DFT results

r2SCAN+D3(BJ) run on Hf3PtSe8 (P-3m1), -0.8% biaxial strain in the (0001) plane finished: lattice constant a = 3.707 Å, lattice constant c = 24.23 Å, density = 7.843 g/cm³, mean distance to the nearest neighbour = 2.621 Å, shortest distance from Pt to its first shell of neighbours = 2.508 Å, longest distance from Pt to its first shell of neighbours = 2.508 Å
r²SCAN run on Sn5S2SeTe2 (C2/m) finished: lattice constant a = 14.26 Å, lattice constant b = 4.296 Å, lattice constant c = 10.49 Å, density = 5.872 g/cm³, mean distance to the nearest neighbour = 2.951 Å, β of the conventional cell = 119.2 °